Simulation summary

| crystal | case | functional | remark | result |
|---|---|---|---|---|
| amorphous TiO2 with 4.1 OH per nm² | MoCl5 adsorbed on a full inhibitor layer of bis(dimethylamino)dimethylsilane (bound by SiMe2(NMe2)2 + H* → SiC4H12N* + C2H7N; 2.0 per nm²), 1.46 nm² cell, gas at 10 Pa | transition-state theory on HSE06-D3(BJ)//r2SCAN+rVV10 | not checked against measurements; its electronic state is in doubt; one patch of a glass that a learned potential made; the adsorbed precursor is ionized, so this holds only at about one per cell; with estimated vibrations | log10 θeq of the intact molecule at 400 °C, neglecting reactions -7.0 |
| m-ZrO2(-111) hydroxylated with 4.5 bridging OH nm⁻² | tricarbonyl(trimethylenemethane)ruthenium adsorbed on a full inhibitor layer of 3-hexyne (bound by hexyne + H* → C6H11*; 3.0 per nm²), less one molecule per cell,, cell footprint 1.33 nm², gas pressure set to 10 Pa | transition-state theory on r2SCAN+rVV10 | not checked against measurements; the reference layer relaxed to a lower form; with estimated vibrations | log10 θeq of the intact molecule at 250 °C, neglecting reactions -8.1 |
| methylated amorphous SiO2 as a model for SiOCH, with 2.8 Si–CH3 nm⁻² and 1.4 OH nm⁻² | tricarbonyl(trimethylenemethane)ruthenium adsorbed on a full inhibitor layer of (dimethylamino)dimethyl(octyl)silane (bound by SiMe2(nOct)(NMe2) + H* → SiC10H23* + C2H7N; 0.7 per nm²), cell footprint 1.45 nm², gas pressure set to 10 Pa | transition-state theory on HSE06-D3(BJ)//r2SCAN+rVV10 | not checked against measurements; one patch of a glass that a learned potential made; the slab may have a lower form; with estimated vibrations | log10 θeq of the intact molecule at 250 °C, neglecting reactions -8.9 |
| clean molybdenum (110) surface | MoCl5 adsorbed on a full inhibitor layer of trichloro(propyl)silane (bound by Si(nPr)Cl3 → SiC3H7* + 3 Cl*; 2.0 per nm²), less one molecule per cell,, cell footprint 1.54 nm², gas pressure set to 10 Pa | transition-state theory on optB88-vdW//r2SCAN+rVV10 | not checked against measurements; the inhibitors move aside, over an unknown barrier; the reference layer relaxed to a lower form; with estimated vibrations | log10 θeq of the intact molecule at 400 °C, neglecting reactions 0.0 |
| TiN(100) (clean surface) | bis(tert-butylimido)bis(dimethylamido)molybdenum adsorbed on a full inhibitor layer of 3-hexyne (bound by hexyne → C6H9* + ½ H2; 2.8 per nm²), cell footprint 1.78 nm², gas pressure set to 10 Pa | transition-state theory on r2SCAN+rVV10 | not checked against measurements; its electronic state is in doubt; with estimated vibrations | log10 θeq of the intact molecule at 250 °C, neglecting reactions -9.2 |
| clean copper (111) surface | (cyclopentadienyl)tris(dimethylamido)hafnium adsorbed on a full inhibitor layer of ethanethiol (bound by EtSH → C2H5S* + ½ H2; 6.1 per nm²), less one molecule per cell,, cell footprint 1.48 nm², gas pressure set to 10 Pa | transition-state theory on optB88-vdW//r2SCAN+rVV10 | not checked against measurements; with estimated vibrations | log10 θeq of the intact molecule at 250 °C, neglecting reactions -6.6 |
| a-Al2O3 (7.2 OH/nm²) | tricarbonyl(cycloheptatriene)molybdenum adsorbed, cell footprint 1.11 nm², gas pressure set to 10 Pa | transition-state theory on r2SCAN+rVV10 | not checked against measurements; one patch of a glass that a learned potential made; the slab has a lower form | log10 θeq of the intact molecule at 250 °C, neglecting reactions -4.6 |
| Cu2O(100) with 5.6 bridging OH per nm² (a model of copper's native oxide) | bis(ethylcyclopentadienyl)ruthenium adsorbed on a full inhibitor layer of acetic acid (bound by AcOH + OH* → C2H3O2* + H2O; 5.6 per nm²), less one molecule per cell,, 1.43 nm² cell, gas at 10 Pa | transition-state theory on r2SCAN+rVV10 | not checked against measurements; with estimated vibrations | log10 θeq of the intact molecule at 250 °C, neglecting reactions -8.1 |
| a-HfO2 (6.7 OH/nm²) | tetrakis(ethylmethylamido)hafnium adsorbed on a full inhibitor layer of bis(dimethylamino)dimethylsilane (bound by SiMe2(NMe2)2 + H* → SiC4H12N* + C2H7N; 1.7 per nm²), cell footprint 1.19 nm², gas pressure set to 10 Pa | transition-state theory on ωB97M-V//r2SCAN+rVV10 | not checked against measurements; one patch of a glass that a learned potential made; with estimated vibrations | log10 θeq of the intact molecule at 250 °C, neglecting reactions -6.2 |
| clean ruthenium (0001) surface | tris(dimethylamino)silane adsorbed on a full inhibitor layer of aniline (bound by aniline → C6H6N* + ½ H2; 1.9 per nm²), cell footprint 1.57 nm², gas pressure set to 10 Pa | transition-state theory on rev-vdW-DF2//r2SCAN+rVV10 | not checked against measurements; with estimated vibrations | log10 θeq of the intact molecule at 250 °C, neglecting reactions -7.5 |
| a-Si3N4 surface bearing 4.3 NH2 groups and 4.3 NH groups per nm² | H2 adsorbed on a full inhibitor layer of butanoic acid (bound by nPrCOOH + NH2* → C4H7O2* + NH3; 4.3 per nm²), cell footprint 1.16 nm², gas pressure set to 10 Pa | transition-state theory on ωB97M-V//r2SCAN+rVV10 | r2SCAN+rVV10 missed its lab check on layers' densities and losses; one patch of a glass that a learned potential made; the slab has a lower form | log10 θeq of the intact molecule at 250 °C, neglecting reactions -7.5 |
| clean tungsten (110) surface | H2 adsorbed on a full inhibitor layer of acetylacetone (enol) (bound by Hacac → C5H7O2* + ½ H2; 2.7 per nm²), cell footprint 1.48 nm², gas pressure set to 10 Pa | transition-state theory on r2SCAN+rVV10 | this method missed its lab check on layers' densities and losses | log10 θeq of the intact molecule at 250 °C, neglecting reactions -7.6 |
| AlN(0001), with NH2 on three in four of the top Al atoms and NH3 on the rest | acetylacetone (enol) adsorbed, 1.00 nm² cell, gas at 10 Pa | transition-state theory on r2SCAN+rVV10 | not checked against measurements; the polar slab has an unscreened field | log10 θeq of the intact molecule at 250 °C, neglecting reactions -7.5 |
| hydroxylated (0001) surface of wurtzite ZnO with 5.6 bridging OH groups per nm² | RuO4 adsorbed, cell footprint 1.08 nm², gas pressure set to 10 Pa | transition-state theory on r2SCAN+rVV10 | not checked against measurements; includes a rearrangement of the surface; the polar slab has an unscreened field | log10 θeq of the intact molecule at 250 °C, neglecting reactions -2.7 |
| H-terminated Co(0001) with one H atom in every fcc hollow | H2 adsorbed, cell footprint 0.84 nm², gas pressure set to 10 Pa | transition-state theory on r2SCAN+rVV10 | not checked against measurements | log10 θeq of the intact molecule at 250 °C, neglecting reactions -6.5 |
| amorphous MoO3 with 4.1 OH per nm² (a model of molybdenum's native oxide) | pyridine adsorbed, 1.46 nm² cell, gas at 10 Pa | transition-state theory on HSE06-D3(BJ)//r2SCAN+rVV10 | not checked against measurements; one patch of a glass that a learned potential made | log10 θeq of the intact molecule at 250 °C, neglecting reactions -5.2 |